{"formula": "Si", "case": "substitutional S next to substitutional Sb, charge +1", "xc": "r2SCAN meta-GGA", "remark": "such values missed their lab check; one k-point can split like atoms by about 0.3 eV; the frozen core may make Si's shifts 10 to 20% too large", "initial-state Si 2p BE shift vs. the perfect crystal (avg. of 3 atoms, 2.6 Å from defect center) [eV]": 1.16, "initial-state Si 2p BE shift vs. the perfect crystal (avg. of 3 atoms, 3.7 Å from defect center) [eV]": 0.31, "initial-state Si 2p BE shift vs. the perfect crystal (avg. of 5 atoms, 3.8 Å from defect center) [eV]": 0.44, "initial-state Si 2p BE shift vs. the perfect crystal (avg. of 3 atoms, 4.3 Å from defect center) [eV]": 0.25, "initial-state Si 2p BE shift vs. the perfect crystal (avg. of 3 atoms, 4.9 Å from defect center) [eV]": 0.25}